Crystal, Space group, System, Method, DOS within ~0.2 eV of E_F [states/eV per atom]
In3Te2, -, "(11-20)-oriented slab, thickness: approx. 9 Å", vdW-DF3-opt2, 0.389
Nb5Mo3(110) slab, "P4/mmm, No. 123", 4.5 Å thick film, DFT (r2SCAN), 1.332
Mg4Pd2GaAl, P-6m2, "(11-20) surface, 6.6 Å film", DFT (r2SCAN), 0.398
SrSn5, "Immm, No. 71", -, DFT (PBEsol), 0.461